crystal  symmetry  system  method  theoretical lowest direct bandgap [eV]
Al₂GaInO₆  R3  +2% isotropic strain within the (0001) plane  PBE  2.777